Computed values

According to PBE0-D3(BJ) on r2SCAN+rVV10 geometries, the reaction P-O + H2O → P-OH + H-O of one molecule with one P-O bond in phosphorus-doped oxide (PSG) with 1 P per 8 Si (Si32P4O74 cell) (representative scissile bond of 1.59 Å, attacked P center 4-fold coordinated by O, departing O 2-fold by P with a bond angle of 133°) (remark: the glass is a bond-switching model; the highest of 2 saddles; the H passes by way of another atom; a higher saddle may lie on the way) has a computed zone-center band gap of the transition-state supercell of 7.18 eV.